DFT results

Ca2CuZn2P3 [P63/mmc, no. 194], holes
functional: r2SCAN+SOC
remark: The undoped crystal's own electrons and holes change the coefficient by 10 μV/K or more up to 10¹⁹ per cm³ at 600 K and up to 10¹⁹ at 900 K, and the second set's often at heavier doping and lower temperature too. Those values hang on the gap, and on giving electrons and holes the same relaxation time. r2SCAN usually makes a gap too narrow. HSE06 gives these bands a gap of 0.88 eV
highest power factor over relaxation time (300 K): 8.1 ×10¹⁰ W/(m K² s)
highest power factor over relaxation time (600 K): 19 ×10¹⁰ W/(m K² s)
highest power factor over relaxation time (900 K): 28 ×10¹⁰ W/(m K² s)

BaCaGe [Pnma, no. 62], conduction electrons
functional: HSE06+SOC
highest power factor over relaxation time (with a coefficient of at least 100 microvolt per K, 600 K): 8.1 ×10¹⁰ W/(m K² s)

Cs2Hg3S4 [Ibam, no. 72], holes
functional: HSE06+SOC
remark: The holes are so heavy that they may hop rather than move in bands, which the calculation assumes
highest power factor over relaxation time (300 K): 11 ×10¹⁰ W/(m K² s)

Sr4OF6 [P42/nmc], holes
functional: HSE06+SOC
remark: The holes are so heavy that they may hop rather than move in bands, which the calculation assumes
highest power factor over relaxation time (300 K): 2.2 ×10¹⁰ W/(m K² s)
highest power factor over relaxation time (600 K): 1.2 ×10¹⁰ W/(m K² s)
highest power factor over relaxation time (900 K): 0.82 ×10¹⁰ W/(m K² s)

anorpiment (As2S3) [P-1], electrons
functional: r2SCAN+SOC
highest power factor over relaxation time (900 K): 25 ×10¹⁰ W/(m K² s)

27R-SiC, holes
functional: r2SCAN+SOC
highest power factor over relaxation time (300 K): 11 ×10¹⁰ W/(m K² s)

La4YN5 [I4, no. 79], holes
functional: HSE06+SOC
highest power factor over relaxation time (300 K): 17 ×10¹⁰ W/(m K² s)
highest power factor over relaxation time (600 K): 42 ×10¹⁰ W/(m K² s)
highest power factor over relaxation time (900 K): 68 ×10¹⁰ W/(m K² s)

ZnS [P63mc, no. 186], conduction electrons
functional: HSE06+SOC
highest power factor over relaxation time (600 K): 4.8 ×10¹⁰ W/(m K² s)
highest power factor over relaxation time (900 K): 8.3 ×10¹⁰ W/(m K² s)

ordered HgTe0.8Se0.2 [R3m, no. 160], conduction electrons
functional: HSE06+SOC
highest power factor over relaxation time (with a coefficient of at least 100 microvolt per K, 300 K): 1.6 ×10¹⁰ W/(m K² s)
highest power factor over relaxation time (with a coefficient of at least 100 microvolt per K, 600 K): 3.0 ×10¹⁰ W/(m K² s)

KAuCl4 [P21/c, no. 14], conduction electrons
functional: r2SCAN+SOC
highest power factor over relaxation time (900 K): 18 ×10¹⁰ W/(m K² s)

hexagonal ZnIn2S4 [P-3m1], holes
functional: r2SCAN+SOC
remark: The undoped crystal's own electrons and holes change the coefficient by 10 μV/K or more up to 10¹⁹ per cm³ at 600 K and up to 10²⁰ at 900 K, and the second set's often at heavier doping and lower temperature too. Those values, of which some even have their sign reversed, hang on the gap, and on giving electrons and holes the same relaxation time. r2SCAN usually makes a gap too narrow. HSE06 gives these bands a gap of 1.00 eV
highest power factor over relaxation time (300 K): 8.9 ×10¹⁰ W/(m K² s)
highest power factor over relaxation time (600 K): 15 ×10¹⁰ W/(m K² s)
highest power factor over relaxation time (900 K): 22 ×10¹⁰ W/(m K² s)

Ag2In2GeSe6 [Cc, no. 9], conduction electrons
functional: r2SCAN+SOC
remark: The undoped crystal's own electrons and holes change the coefficient by 10 μV/K or more up to 10¹⁸ per cm³ at 900 K, and the second set's often at heavier doping and lower temperature too. Those values hang on the gap, and on giving electrons and holes the same relaxation time. r2SCAN usually makes a gap too narrow. HSE06 gives these bands a gap of 1.34 eV
highest power factor over relaxation time (with a coefficient of at least 100 microvolt per K, 900 K): 8.6 ×10¹⁰ W/(m K² s)